First-principles data

With LAK on r2SCAN geometries, we obtain for an O atom (bonded to 2 In and 1 Ga; 3.92 Å from the defect) at interstitial H (charge -1; as H on metal; nearest metals In at 1.8 Å, Zn at 2.7 Å, Zn at 2.7 Å, Ga at 2.9 Å and Ga at 3.3 Å) in low-density non-crystalline InGaZnO₄ (mass density 5.24 g/cm³) (remark: such values missed their lab check; a learned potential made the glass; usually not the lowest form at this charge) a ¹⁷O QCC (C_Q) of 4.91 MHz.
With r²SCAN, we obtain for an O atom (bonded to 2 In and 2 Zn; 3.48 Å from the defect) at an O vacancy (charge +2; the missing O was bonded to 3 In and 1 Zn; nearest metals Zn at 2.1 Å, In at 2.2 Å, In at 2.5 Å, In at 2.7 Å and Zn at 3.4 Å) in amorphous indium zinc oxide with an atomic In:Zn ratio of 1:1 (remark: such values missed their lab check; a learned potential made the glass) a ¹⁷O QCC (C_Q) of -1.33 MHz and an electric-field-gradient (EFG) asymmetry η of 0.32.
With HSE06 on r2SCAN geometries, we obtain for an O atom (bonded to 3 In and 1 Zn; 2.93 Å from the defect) at interstitial H (charge -1; as H on metal; nearest metals Zn at 1.7 Å, Zn at 1.9 Å, In at 2.2 Å, Zn at 2.7 Å and Ga at 3.5 Å) in amorphous In-Ga-Zn oxide (In:Ga:Zn = 1:1:2) (remark: such values missed their lab check; a learned potential made the glass; usually not the lowest form at this charge) a ¹⁷O QCC (C_Q) of 3.83 MHz.
With r2SCAN with semicore states, we obtain for an O atom (bonded to 1 In and 2 Ga at 1.81 to 2.16 Å) in amorphous indium gallium oxide with an atomic In:Ga ratio of 1:5 (melt-quench model no. 1, without defects) (remark: such values missed their lab check; a learned potential made the glass) a ¹⁷O QCC (C_Q) of 6.32 MHz.
Calculations on an O atom (bonded to 2 In and 2 Zn; 3.13 Å from the defect) at an O vacancy holding two H (charge 0; as two H on metals; the missing O was bonded to 2 In and 2 Zn; nearest metals Zn at 2.0 Å, In at 2.1 Å, In at 2.2 Å, Zn at 2.5 Å and Zn at 3.4 Å) in a-InGaZnO (In:Ga:Zn = 2:1:1) with r²SCAN (remark: such values missed their lab check; a learned potential made the glass; the sign means little, as η is near 1) yield a ¹⁷O QCC (C_Q) of 2.09 MHz and an electric-field-gradient (EFG) asymmetry η of 0.96.
Calculations on an O atom (bonded to 1 Ga and 3 Zn at 1.85 to 2.11 Å) in a-InGaZnO (In:Ga:Zn = 1:3:6) (melt-quench model no. 3, without defects) with r²SCAN (remark: such values missed their lab check; a learned potential made the glass; the sign means little, as η is near 1) yield a ¹⁷O QCC (C_Q) of -3.30 MHz and an electric-field-gradient (EFG) asymmetry η of 0.92.
Calculations on an O atom (bonded to 3 Ga; 3.65 Å from the defect) at interstitial H (charge -1; as H on metal; nearest metals Ga at 1.5 Å, Ga at 1.9 Å, Ga at 2.9 Å, Ga at 3.2 Å and Ga at 3.3 Å) in Ga₂O₃ in the amorphous state with LAK on r2SCAN geometries (remark: such values missed their lab check; a learned potential made the glass; usually not the lowest form at this charge) yield a ¹⁷O QCC (C_Q) of 3.82 MHz.
Calculations on an O atom (bonded to 1 Ga and 3 Zn; 3.15 Å from the defect) at interstitial H (charge +1; as a hydroxyl; nearest metals Zn at 2.4 Å, Zn at 2.4 Å, Zn at 2.6 Å, Zn at 2.8 Å and Zn at 2.8 Å) in amorphous gallium zinc oxide with an atomic Ga:Zn ratio of 1:5 with LAK on r2SCAN geometries (remark: such values missed their lab check; a learned potential made the glass; includes a lasting rearrangement of the glass) yield a ¹⁷O QCC (C_Q) of 1.98 MHz.
Calculations on an O atom (bonded to 1 In and 3 Zn; 3.87 Å from the defect) at interstitial H (charge +1; as a hydroxyl; nearest metals Zn at 2.4 Å, Zn at 2.4 Å, In at 2.5 Å, Zn at 2.8 Å and In at 2.9 Å) in a-InGaZnO (In:Ga:Zn = 5:1:6) with r²SCAN (remark: such values missed their lab check; a learned potential made the glass) yield a ¹⁷O QCC (C_Q) of 1.52 MHz and an electric-field-gradient (EFG) asymmetry η of 0.86.
Calculations on an O atom (bonded to 1 Ga and 2 Zn; 3.69 Å from the defect) at interstitial H (charge +1; as a hydroxyl; nearest metals Zn at 2.4 Å, In at 2.5 Å, In at 2.8 Å, In at 3.0 Å and In at 3.1 Å) in a-InGaZnO (In:Ga:Zn = 5:1:3) with r²SCAN (remark: such values missed their lab check; a learned potential made the glass) yield a ¹⁷O QCC (C_Q) of 4.88 MHz and an electric-field-gradient (EFG) asymmetry η of 0.53.
Calculations on an O atom (bonded to 2 In and 1 Ga; 2.77 Å from the defect) at an O vacancy holding two H (charge 0; as two H on metals; the missing O was bonded to 1 In and 2 Ga; nearest metals Ga at 1.8 Å, In at 2.2 Å, Ga at 2.5 Å, Ga at 2.9 Å and Ga at 3.5 Å) in amorphous indium gallium oxide with an atomic In:Ga ratio of 3:1 with r²SCAN (remark: such values missed their lab check; a learned potential made the glass) yield a ¹⁷O QCC (C_Q) of 5.02 MHz and an electric-field-gradient (EFG) asymmetry η of 0.67.
Calculations on an O atom (bonded to 4 Zn; 3.27 Å from the defect) at interstitial H (charge +1; as a hydroxyl; nearest metals Zn at 2.5 Å, Zn at 2.5 Å, Zn at 2.7 Å, Zn at 2.9 Å and Zn at 3.2 Å) in amorphous gallium zinc oxide with an atomic Ga:Zn ratio of 1:2 with HSE06 on r2SCAN geometries (remark: such values missed their lab check; a learned potential made the glass; includes a lasting rearrangement of the glass) yield a ¹⁷O QCC (C_Q) of 1.77 MHz.